Calculated properties

Task: estimate the r2SCAN, harmonic result for FrRb2GeF7 (P4/mbm) (element: Rb).
Answer: 1D u_rms(Rb) at 298 K (r2SCAN) 0.146 Å